Computed values

tetragonal Ta2RuPt in No. 139 by DFT (PBE) -> density of states N(E) averaged over approximately E_F ± 0.2 eV 0.661 states/eV per atom, average v_F 5.731 10⁵ m/s
tetragonal YAu2 in No. 139, lattice parameters set to ScAu2 values by DFT (PBEsol) -> density of states N(E) averaged over approximately E_F ± 0.2 eV 0.332 states/eV per atom, average v_F 6.825 10⁵ m/s
tetragonal lanthanum dicarbide, (001) biaxial strain, ε_∥ = +2.4%, ε_⊥ = 0 by DFT (PBEsol) -> density of states N(E) averaged over approximately E_F ± 0.2 eV 0.350 states/eV per atom, average v_F 7.130 10⁵ m/s, Drude ħω_p (rms average over x, y and z) 5.611 eV, bare in-plane plasma frequency ω_p,ab 5.103 eV, c-axis Drude plasma frequency 6.510 eV, direction-averaged ρλ 12.49 10⁻¹⁶ Ω m²
L1₁-ordered PtCu by DFT (PBE) -> density of states N(E) averaged over approximately E_F ± 0.2 eV 0.418 states/eV per atom, average v_F 7.492 10⁵ m/s, Drude ħω_p (rms average over x, y and z) 7.111 eV, bare in-plane plasma frequency ω_p,ab 7.959 eV, c-axis Drude plasma frequency 4.999 eV, direction-averaged ρλ 7.997 10⁻¹⁶ Ω m²